Q: What does ωB97M-V/C-PCM//B3LYP-D4 give for the aqueous oxidation of the Si-P bond of Si(OH)3-PH2 (a cluster model of phosphorus-doped silicon) by HO2⁻ (3 further explicit waters, etchant at 1 mol/L, multistep oxidation) (remark: this method missed its lab check)?
A: The ΔG of the product complex vs. separated reactants (25 °C) is -435.2 kJ mol⁻¹.

Q: What does r2SCAN-D4/SMD//B3LYP-D4 give for the aqueous cleavage of the Zr-N bond of ZrF3-NH2 (a cluster model of the oxidised surface of a nitride of Zr) by HF2⁻ (3 further explicit waters, etchant at 1 mol/L, a path on which the metal first binds the new group) (remark: this method missed its lab check; includes the metal's uptake of water; the metal may hold too few waters)?
A: The ΔG of the product complex vs. separated reactants (25 °C) is -211.9 kJ mol⁻¹.

Q: What does ωB97M-V/SMD//B3LYP-D4 give for the aqueous cleavage of the Si-O bond of Si(OH)₃-OB(OH)₂ (a cluster model of borosilicate glass) by HF with HCl (3 further explicit waters, etchant at 1 mol/L, its parts already together, associative path) (remark: this method missed its lab check)?
A: The ΔG of the product complex vs. separated reactants (25 °C) is -5.0 kJ mol⁻¹.

Q: What does ωB97M-V/SMD//B3LYP-D4 give for the aqueous cleavage of the Si-O bond of Si(OH)3-OB(OH)3⁻ (a cluster model of borosilicate glass) by H3PO4 with H3O⁺ (3 further explicit waters, etchant at 1 mol/L, its parts already together, associative path) (remark: this method missed its lab check)?
A: The ΔG of the product complex vs. separated reactants (25 °C) is -25.6 kJ mol⁻¹.